r²SCAN+rVV10 run on ordered LaSe1.75S0.25 (P1) finished: heat of formation = -2.06 eV/atom
r²SCAN+U run on iron titanium oxide (Fe7Ti3O15) (P-1) finished: shear elastic modulus = 74 GPa, elastic modulus = 196 GPa